Simulation summary

crystal & space group & functional & computed direct gap E$_g$^dir [eV] \\
\hline
K$_2$CuCl$_3$ & Pnma, #62 & r2SCAN+rVV10 & 2.61 \\